DFT results

Crystal	Functional	Remark	Percentage of 3-coordinated O [%]	Percentage of 4-coordinated O [%]	Percentage of 5-coordinated O [%]
a-In-Ga-Zn-O with an In:Ga:Zn atomic ratio of 5:1:3	r2SCAN	a learned potential made the glass	29	69	1